Formula & Space group & Case & Method & Remark & Result \\
\hline
cubic columbium & Im$\bar{3}$m & migration of the Pd interstitial & optB86b-vdW on r²SCAN geometries & not checked against measurements; activation energies built on it missed their lab check & migration barrier (in all three dimensions) 0.21 eV \\
In$_2$O$_3$ in the amorphous state & - & O atom (bonded to 4 In; 3.28 Å from the defect) at interstitial H (charge -1; as a hydroxyl; nearest metals In at 2.6 Å, In at 2.7 Å, In at 2.9 Å, In at 3.2 Å and In at 3.2 Å) & r2SCAN & such values missed their lab check; a learned potential made the glass; metals trap two of the electrons, and in HSE06 such forms are almost never as stable as charge +1; includes a lasting rearrangement of the glass & quadrupole coupling C_Q of ¹⁷O 2.12 MHz; field-gradient asymmetry η 0.03 \\
cubic columbium carbide & Fm$\bar{3}$m & migration of the Rh interstitial & r2SCAN & - & Bader charge of Rh (in the lowest state) -0.16 e; magnetic moment of Rh (in the lowest state) 0 μB; relaxation volume (in the lowest state) 23.4 Å³; shortest Rh-C distance (in the lowest state) 2.06 Å; shortest Rh-Nb distance (in the lowest state) 2.36 Å \\
*MoO$_2$Br$_2$ → *MoOBr$_2$ + *O on CH$_3$*-precovered Mo(321), 7.2 CH$_3$* nm⁻² & - & 1.11 nm² cell & rev-vdW-DF2 & the barrier may be too high, as the path starts above the reactants' lowest state; the layer rearranges into a higher form than its reference, and a lower one may exist; the search may have missed a lower arrangement of the layer & Mo-O distance in the transition state (breaking bond) 2.43 Å; magnitude of the transition state's imaginary frequency (rigid slab) 62 cm-1; net Bader charge on the adsorbate in the transition state -2.34 e; zero-point correction to the forward barrier -0.02 eV \\
gaseous GaBr3(PMe3) & - & name: tribromo(trimethylphosphine)gallium & G0W0@ωB97X-D3(BJ)//ωB97X-D3(BJ) & not checked against measurements & binding energy of occupied level 2 (counted from the highest, with levels of like energy grouped) 9.8 eV; binding energy of occupied level 3 (counted from the highest, with levels of like energy grouped) 10.1 eV; binding energy of occupied level 4 (counted from the highest, with levels of like energy grouped) 10.3 eV; binding energy of occupied level 5 (counted from the highest, with levels of like energy grouped) 11.6 eV; binding energy of occupied level 6 (counted from the highest, with levels of like energy grouped) 13.4 eV; binding energy of occupied level 7 (counted from the highest, with levels of like energy grouped) 14.6 eV \\
Ta diffusion along the Rh Σ5(001) twist GB (fcc) & - & - & PBEsol & the same calculation in r2SCAN missed its lab check & migration barrier of the pair of substitutional Ta and a vacancy on Rh sites (along [310]) 0.74 eV; migration barrier of the pair of substitutional Ta and a vacancy on Rh sites (along [-130]) 0.74 eV \\
amorphous multicomponent oxide with In, Ga and Zn cations in a mole ratio of 1:4:1 & - & In atom (bonded to 5 O; 3.12 Å from the defect) at interstitial H (charge -1; as H on metal; nearest metals Ga at 1.6 Å, Ga at 2.1 Å, In at 3.1 Å, Ga at 3.3 Å and Ga at 3.4 Å) & LAK on r²SCAN geometries & such values missed their lab check, which had only other elements; a learned potential made the glass; usually not the lowest form at this charge; includes a lasting rearrangement of the glass & quadrupole coupling C_Q of ¹¹⁵In 115 MHz \\
zinc-blende GaP & F-43m & Sn on P's site, in its lowest form at each charge & HSE06 & the spin is unsure; not checked against measurements & lowest principal value of the elastic dipole (positive if it expands the crystal) (charge +1, Fermi level at the valence band top) 7.0 eV; middle principal value of the elastic dipole (positive if it expands the crystal) (charge +1, Fermi level at the valence band top) 7.0 eV; highest principal value of the elastic dipole (positive if it expands the crystal) (charge +1, Fermi level at the valence band top) 13.9 eV \\
indium-doped ZnSe (F-43m) with a dopant concentration of 3.4×10²⁰ atoms/cm³ (1.56% of the zinc replaced) & - & periodic array of neutral dopants, at the undoped r2SCAN lattice, no spin-orbit coupling & TASK on r²SCAN geometries & not checked against measurements; its carriers are neither clearly free nor bound & magnetic moment per dopant 0.93 μB; magnetic moment on In 0.18 μB; magnetic moment on In's neighbors 0.27 μB \\
a-InGaZnO$_4$ cooled at a rate of 270 × 10¹² K/s & - & In atom (neighbours O at 2.10, 2.14, 2.19 and 2.40 Å; nearest metal Ga at 2.94 Å; 3.43 Å from the defect) with the most spin in its sphere at an O vacancy holding one H (charge 0; as H on metal; the missing O was bonded to 2 In and 1 Zn; nearest metals In at 2.0 Å, Zn at 2.1 Å, In at 2.6 Å, Ga at 3.2 Å and Ga at 3.3 Å) & r2SCAN & a learned potential made the glass; it may ionize in a larger cell; this form is never the stable one in HSE06 & net s spin on the atom (in its PAW sphere) 0.193 electrons; net p spin on the atom (in its PAW sphere) 0.067 electrons; net d spin on the atom (in its PAW sphere) 0.002 electrons \\
MgO & Fm-3m & interstitial O, net spin 1 μB at charge -1 and 0 μB at charge -2 & DD-r²SCAN & one charge is never the lowest (negative U); such values missed their lab check & relaxation energy (charge -1, from the geometry of charge -2) 2.60 eV; relaxation energy (charge -2, from the geometry of charge -1) 2.93 eV \\
alpha-aluminum(III) oxide & - & Ca-Ge pair (Ca$_{Al}$–Ge$_{Al}$), charge -1, spin 1/2, about C3 symmetry, nucleus: Ca with 6 O at 2.07 to 2.29 Å, part of the defect, 2.88 Å from the atom with the most spin & r²SCAN on HSE06 geometries & this charge is never the stable one; the isotropic part lacks core polarization & isotropic ⁴³Ca hyperfine coupling a 0.81 MHz; axial ⁴³Ca hyperfine coupling b (A∥ = a + 2b) -0.10 MHz \\